the reaction H2* → 2 H* on Ru(0001) precovered with 1.9 PhEt per nm² (1.59 nm² cell, PhEt: ethylbenzene) was studied in rev-vdW-DF2 (remark: this method missed its lab check on clean surfaces' barriers; the clean surface's cell may differ in width), where its E$_{TS}$(covered) − E$_{TS}$(clean), both relative to the gas phase equals 0.15 eV. the reaction IrCl* → Ir* + Cl* on Ir(111) precovered with 9.7 O per nm² (1.03 nm² cell) was studied in rev-vdW-DF2 (remark: this method missed its lab check on clean surfaces' barriers; the barrier may be too high, as the path starts above the reactants' lowest state; the saddle has no imaginary mode on a rigid slab; the layer rearranges into a higher form than its reference, and a lower one may exist; the search may have missed a lower arrangement of the layer), where its E$_{TS}$(covered) − E$_{TS}$(clean), both relative to the gas phase equals 1.38 eV. Within optB88-vdW//rev-vdW-DF2, the reaction MoCp(CO)2(NO)* → Mo(CO)2(NO)* + (Cp)* on Mo(110) precovered with 1.1 (Cp) per nm² (1.75 nm² of surface per periodic cell) (remark: the same calculation in rev-vdW-DF2 missed its lab check on clean surfaces' barriers; DFT didn't follow the whole path; the clean surface's value is doubtful) is found to have an E$_{TS}$(covered) − E$_{TS}$(clean), both relative to the gas phase of -0.14 eV. Within RPBE//rev-vdW-DF2, the reaction RhCp(CO)2* + O* → Rh(cyclo[CCHCHCHCH])(CO)2* + OH* on Rh(111) precovered with 10.2 O per nm² (1.57 nm² of surface per periodic cell) (remark: the clean surface's cell may differ in width; it binds differently on the clean surface) is found to have an E$_{TS}$(covered) − E$_{TS}$(clean), both relative to the gas phase of 3.35 eV. the reaction Cu(hfac)2* → Cu(CF3C(O)CC(CF3)O)(hfac)* + H* on Al-terminated θ-CuAl2(001) precovered with 21.9 Cu per nm² (1.83 nm² cell, hfac: hexafluoroacetylacetonate) was studied in optB88-vdW//rev-vdW-DF2 (remark: the same calculation in rev-vdW-DF2 missed its lab check on clean surfaces' barriers; the surface itself rearranges; counts from the reactant's rearranged layer; the layer is metastable; it binds differently on the clean surface), where its E$_{TS}$(covered) − E$_{TS}$(clean), both relative to the gas phase equals 2.46 eV. SiH$_3$Cl* dissociation into SiH$_3$* and Cl* on the Si-terminated (112) surface of tetragonal MoSi$_2$ with 12.1 preadsorbed O atoms per nm² (1.24 nm² of surface per periodic cell) was studied in optB88-vdW//rev-vdW-DF2 (remark: the same calculation in rev-vdW-DF2 missed its lab check on clean surfaces' barriers; the layer has a lower arrangement that the search missed; the surface itself rearranges; may include a further rebuilding of the surface; it binds differently on the clean surface), where its E$_{TS}$(covered) − E$_{TS}$(clean), both relative to the gas phase equals 0.57 eV. Within RPBE//rev-vdW-DF2, the reaction Ni(CH2CHCH2)(Cp)* → Ni(cyclo[CCHCHCHCH])(CH2CHCH2)* + H* on Al/Ni-terminated NiAl(110) precovered with 12.8 Al per nm² (0.94 nm² cell) (remark: it binds differently on the clean surface) is found to have an E$_{TS}$(covered) − E$_{TS}$(clean), both relative to the gas phase of -0.39 eV. the reaction Al(CH3)3* → Al(CH3)2* + CH3* on Al/Sc-terminated Al3Sc(111) precovered with 8.6 Cl per nm² (1.16 nm² cell) was studied in RPBE//rev-vdW-DF2 (remark: it binds differently on the clean surface), where its E$_{TS}$(covered) − E$_{TS}$(clean), both relative to the gas phase equals 2.06 eV.